DFT results

## bare W(110) surface, MoF6 adsorbed on a full inhibitor layer of ethanol (bound by EtOH → C2H5O* + ½ H2; 6.7 per nm²), less one molecule per cell,, surface cell area 1.48 nm²
transition-state theory on r²SCAN+rVV10 results
remark: not checked against measurements; each molecule is taken to wait as the bound ion; the adsorbed precursor is ionized, so this holds only at about one per cell; the reference layer relaxed to a lower form; with estimated vibrations
kB T² d ln k_des/dT for molecular desorption at 400 °C: 1.94 eV
base-10 logarithm of the Arrhenius A factor for non-dissociative desorption in s⁻¹ at 400 °C: 15.3
250 °C rate constant for desorption as the intact molecule, as log10(k/s⁻¹): -3.4
400 °C rate constant for desorption as the intact molecule, as log10(k/s⁻¹): 0.8
550 °C rate constant for desorption as the intact molecule, as log10(k/s⁻¹): 3.4

## a-HfO₂ (6.7 OH/nm²), HfCl4 adsorbed on a full inhibitor layer of benzoic acid (bound by PhCOOH + OH* → C7H5O2* + H2O; 5.0 per nm²), less one molecule per cell,, surface cell area 1.19 nm²
transition-state theory on HSE06-D3(BJ)//r²SCAN+rVV10 results
remark: not checked against measurements; one patch of a glass that a learned potential made; with estimated vibrations
kB T² d ln k_des/dT for molecular desorption at 250 °C: 0.55 eV
150 °C rate constant for desorption as the intact molecule, as log10(k/s⁻¹): 9.9
250 °C rate constant for desorption as the intact molecule, as log10(k/s⁻¹): 11.2
350 °C rate constant for desorption as the intact molecule, as log10(k/s⁻¹): 12.0

## Ru(0001), with a quarter layer of O in hcp hollows (2×2), methoxo(methyl)bis(methylcyclopentadienyl)hafnium adsorbed, 1.01 nm² cell
transition-state theory on rev-vdW-DF2//r²SCAN+rVV10 results
remark: not checked against measurements; crowded by its periodic images
kB T² d ln k_des/dT for molecular desorption at 250 °C: 1.28 eV
150 °C rate constant for desorption as the intact molecule, as log10(k/s⁻¹): 6.4
250 °C rate constant for desorption as the intact molecule, as log10(k/s⁻¹): 9.4
350 °C rate constant for desorption as the intact molecule, as log10(k/s⁻¹): 11.3
450 °C rate constant for desorption as the intact molecule, as log10(k/s⁻¹): 12.7